Computed values

DFT (r2SCAN) run on amorphous 5:1:3 indium-gallium-zinc oxide, In atom (with a share of the trapped electrons; neighbours O at 2.15, 2.17, 2.19 and 2.36 Å; nearest metal In at 3.11 Å; 3.06 Å from the defect) at interstitial H (charge -1; as a hydroxyl; nearest metals Zn at 2.4 Å, In at 2.6 Å, In at 2.7 Å, In at 2.7 Å and In at 2.8 Å) (remark: not checked against measurements; a learned potential made the glass; it may ionize in a larger cell; metals trap two of the electrons, and in HSE06 such forms are almost never as stable as charge +1; without the cell's charged background, about 0.2 eV higher per unit of positive charge; with the core hole its sign may differ) finished: initial-state indium 1s core-electron binding energy minus its mean value in the film without defects = 0.21 eV, change in the atom's initial-state In 1s binding energy on introducing the defect = 0.48 eV